r2SCAN+D3(BJ)-ATM predicts that the point defect N_O (site 2 of 3) in Sr2Cu3O5 (space group #65) (1 in 20) has a density of states within about 0.4 eV of the Fermi level of 0.298 states/eV per atom.